| Compound | Space group | Theory | Remark | Energy of mixing from Zn5SSe4 and Mg5SSe4 in the I-4 structure [meV/atom] |
|---|---|---|---|---|
| Zn3Mg2SSe4 | P1 | DFT-LDA | - | 12.81 |
| ZnMg4SSe4 | P1 | hybrid DFT (HSE06) | doubtful: it includes the strain energy of another functional's geometry | 6.376 |